Simulation summary

Task: estimate the GGA-PBE result for In3Al4P5As2 (Cm) (+1.2% shear strain between [001] and [010]).
Answer: hole conductivity effective mass (directional harmonic mean) 0.258 m0, energy difference ΔE with respect to the unstrained lattice 0.488 meV per atom and τ_shear 0.549 GPa

Q: What does MACE-MPA-0 (machine-learned potential) give for PdTe2 (P-3m1, No. 164) (+1% [1-100] uniaxial strain) (remark: without LO-TO splitting)?
A: The top zone-centre optical mode is 153 cm^-1.

Task: estimate the GGA-PBEsol result for GaAl3N4 (Pm) (+2.4% uniaxial strain along [100]).
Answer: a-axis lattice constant 5.549 angstrom, unit-cell parameter b 3.109 angstrom, lattice parameter c 10.03 angstrom, D_calc 3.966 g/cm3, avg. NN distance rNN 1.905 angstrom and minimum first-shell distance around N 1.896 angstrom

Task: estimate the GGA-PBEsol result for ordered Cd0.2Mg0.8O (Cm, No. 8).
Answer: heat of formation -2.34 eV/atom